Computed values

## Si(111), with one H on each top Si atom, after replacing 5.2 H per nm² by F, reaction H(surface) + 1/2 F2(g) → F(surface) + 1/2 H2(g), 1.15 nm² cell
r²SCAN+rVV10 results
remark: this method missed its lab check on metals
mean reaction energy (from zero up to this coverage): -3.81 eV

## initially bare Si0.5Ge0.5(100), with buckled dimers (p(2×2)), after adsorbing 9.8 Br per nm², reaction 1/2 Br2(g) → Br(surface), 1.23 nm² surface cell
r²SCAN+rVV10 results
remark: this method missed its lab check on metals; a rebuilt layer, which a real surface needn't reach; one random arrangement of the alloy
mean reaction energy (from zero up to this coverage): -1.74 eV
mean reaction energy (from 8.2 per nm² up to this coverage): -0.92 eV

## hydroxylated (0001) surface of wurtzite ZnO, bearing 5.6 bridging OH per nm², after uptake of 7.4 HF per nm², reaction HF(g) → HF(surface, split or whole), 1.08 nm² surface cell
RPBE//r²SCAN+rVV10 results
remark: not checked against measurements; a rebuilt layer, which a real surface needn't reach; the polar slab has an unscreened field
mean reaction energy (from zero up to this coverage): -0.88 eV
mean reaction energy (from 5.6 per nm² up to this coverage): -0.07 eV

## AlN(10-10), with one NH2 on each top Al and one H on each top N, after replacing 1.1 NH2 per nm² by F, reaction NH2(surface) + HF(g) → F(surface) + NH3(g), 0.93 nm² surface cell
r²SCAN+rVV10 results
remark: not checked against measurements
mean reaction energy (from zero up to this coverage): -1.45 eV

## initially bare InP(110), after adsorbing 16.3 F per nm², reaction HF(g) → F(surface) + 1/2 H2(g), 1.47 nm² cell
HSE06//r²SCAN+rVV10 results
remark: r2SCAN+rVV10 missed its lab check on metals; a rebuilt layer, which a real surface needn't reach
mean reaction energy (from zero up to this coverage): -0.42 eV

## NH₂/NH-terminated a-Si₃N₄ with 3.4 HF/nm² adsorbed (rearranged structure), reaction HF(g) → HF(surface, split or whole), 1.16 nm² surface cell
RPBE//r²SCAN+rVV10 results
remark: not checked against measurements; a rebuilt layer, which a real surface needn't reach; its edge-sharing tetrahedra may be unusually reactive; one patch of a glass that a learned potential made
mean reaction energy (from zero up to this coverage): -1.68 eV
mean reaction energy (from 1.7 per nm² up to this coverage): -1.06 eV

## initially clean Cu(100) after adsorption of 7.9 N atoms per nm², reaction N(g) → N(surface), 1.01 nm² surface cell
r²SCAN+rVV10 results
remark: this method missed its lab check
mean reaction energy (from zero up to this coverage): -4.74 eV

## (2×2)-O/Ru(0001) (1/4 ML O, hcp) with an additional 4.0 Cl nm⁻² adsorbed, reaction HCl(g) → Cl(surface) + 1/2 H2(g), 1.01 nm² surface cell
RPBE//r²SCAN+rVV10 results
remark: r2SCAN+rVV10 missed its lab check; a rebuilt layer, which a real surface needn't reach
mean reaction energy (from zero up to this coverage): -0.65 eV